First-principles data

formula  space group  case  method  remark  result
wurtzite AlN  P63mc  Ir on Al's site, charge +1, spin 1/2, about C1 symmetry, nucleus: Al with 4 N at 1.87 to 1.92 Å, 3.17 Å from the atom with the most spin  hybrid DFT (HSE06)  the isotropic part lacks core polarization  ²⁷Al isotropic hyperfine coupling constant 19.2 MHz; ²⁷Al anisotropic hyperfine constant b (A∥ = a + 2b) 1.25 MHz
interstitial H near the interface of amorphous Al2O3 on SnO(001)  -  0.4 Å into the amorphous Al2O3 from interface 1, bonded to 1 O at charge +1, bonded to 1 Sn at charge -1, Fermi level at the VBM of SnO, against H2 molecules  r²SCAN+rVV10  one site in one model; not checked against measurements  E$_f$ (q = +1) -0.03 eV
carborundum  P6$_3$mc, no. 186  C knock-on, 4H, one of the inequivalent sites, 4 bonds to Si, 192-atom cell, T = 0 K, recoil ~3° off [10-10], 59° off the vector to a bonded neighbor, impact parameter b = 0.7 Å for Si lying 3.5 Å ahead, E$_{PKA}$ = 32.6 eV, single run  r²SCAN molecular dynamics  -  kinetic energy of the primary knock-on atom at 24.41 fs 5.61 eV; kinetic energy of the primary knock-on atom at 36.66 fs 1.56 eV; kinetic energy of the primary knock-on atom at 53.38 fs 0.29 eV; kinetic energy of the primary knock-on atom at 82.24 fs 0.78 eV; kinetic energy of the primary knock-on atom at 120.58 fs 0.27 eV; kinetic energy of the primary knock-on atom at 181.03 fs 0.02 eV
beryllium selenide  F-43m, no. 216  under [111] uniaxial tensile stress  DFT (r2SCAN)  -  length of the most stretched Be–Se bond at 0% tensile strain 2.238 Å; length of the most stretched Be–Se bond at 1% tensile strain 2.253 Å; length of the most stretched Be–Se bond at 2.5% tensile strain 2.279 Å; length of the most stretched Be–Se bond at 5% tensile strain 2.327 Å; length of the most stretched Be–Se bond at 7.5% tensile strain 2.384 Å; length of the most stretched Be–Se bond at 10% tensile strain 2.456 Å
aqueous H$_2$O$_2$ oxidation, with NH$_3$ participating, of the Si–Ge bond in a cluster mimicking SiGe (Si(GeH$_3$)$_2$(OH)-GeH$_3$)  -  nonconcerted oxidation, 3 additional explicit H₂O, 1 M preformed etchant complex  B3LYP-D4/C-PCM  this method missed its lab check; ωB97M-V's barriers for Ge and SiGe are far above those from measured etch rates  Gibbs free energy increase at 25 °C between the two points that define the ωB97M-V barrier 71.5 kJ mol⁻¹
one Ru adatom at the A step of Re(0001), the step with a square microfacet  -  -  DFT-PBEsol  -  adsorption energy difference between the foot of the step and the terrace (step minus terrace, negative if the step is favored) -1.205 eV
Ru  P63/mmc  adsorbed atomic Si on the (0001) surface, unreconstructed, with the B step (close-packed, with a triangular microfacet), on the vicinal (01-19) surface with terraces 10.5 Å wide on average, between A and B steps in turn, one Si per 8.1 Å of step, with Si at the step, bonded to 1 Ru of the step's foot, 2 Ru of the terrace and 2 Ru of the step's edge  DFT-PBEsol  converged only to about 0.04 eV  ΔΦ relative to the clean surface 0.05 eV
interstitial W in organosilicate glass (SiCOH), CH3/Si = 1/3  -  q = 0, ensemble mean over amorphous models, lowest-energy site in each  DFT (r2SCAN)  not checked against measurements; the glass is a bond-switching model  insertion energy relative to bulk W 5.20 eV; solution energy with a gas-phase W atom as reference -2.72 eV
CF$_2$ adsorbed on graphite(0001)  -  undissociated, 0.77 molecules/nm²  RPBE-D3//r²SCAN+rVV10  not checked against measurements  adsorption energy (negative if bound) -0.13 eV
(CH3)2NNH2 adsorbed on Ir(111) precovered with 1.9 (EtCp) per nm²  -  1.61 nm² cell  rev-vdW-DF2  this method missed its lab check on clean surfaces  adsorption energy E$_{ads}$ (negative = bound) -1.23 eV
reaction cyclo[CH$_2$CH$_2$CH$_2$CH$_2$CH$_2$CH$_2$]* → cyclo[CH$_2$CH$_2$CH$_2$CH$_2$CH$_2$CH]* + H* on Mo/Si-terminated tetragonal MoSi$_2$(110)  -  -  optB88-vdW//rev-vdW-DF2  not checked against measurements  reaction energy with each species adsorbed separately 0.38 eV
reaction MoH2(EtCp)2* → MoH(EtCp)2* + H* on Mo(110) precovered with 9.1 H per nm²  -  simulation cell of 1.75 nm² in the surface plane  harmonic transition-state theory on rev-vdW-DF2  this method missed its lab check on clean surfaces' barriers; may be too fast, as any rise to the separated fragments isn't counted  common logarithm of the reaction probability per surface collision from the gas phase at 300 °C, layer blocking not included 0.0